{"compound": "ordered Ga0.5Al0.5P0.5Sb0.5", "space_group": "R3m, #160", "method": "PBE", "remark": "doubtful: the gap is so narrow that the bands may be inverted", "reciprocal of the direction-averaged inverse hole effective mass [mₑ]": 0.132}
{"compound": "Ag4SO", "space_group": "P-43m, #215", "method": "PBE", "unit cell dimension a [Å]": 5.110, "calculated density [g/cm^3]": 5.966, "average nearest-neighbour interatomic distance [Å]": 2.136, "avg. distance from Ag to its 2 NNs [Å]": 2.213}
{"compound": "Pt2GeSi", "space_group": "P21/m", "system": "(010) surface, 5.5 Å film", "method": "PBE", "average nearest-neighbour interatomic distance [Å]": 2.424, "vertical distance between the film's topmost and bottommost nuclei [Å]": 3.873, "min. internuclear distance [Å]": 2.376}
{"compound": "chalcopyrite CuGaTe2(110) surface", "system": "6.5 Å thin film", "method": "r²SCAN", "E_vac − E_CBM [eV]": 4.44}